Computed values

When Ag on Ti's site in amorphous Ti42Si8N50 (mean over sites) is calculated with PBEsol on r²SCAN geometries (remark: not checked against measurements; a learned potential made the glass; other atoms move most in some hops; only 2 sites gave a value; sites were chosen for an easy hop of the host's atom), the activation energy offset from titanium self-diffusion by vacancy hopping (migration energy difference minus vacancy binding energy) is -0.49 eV.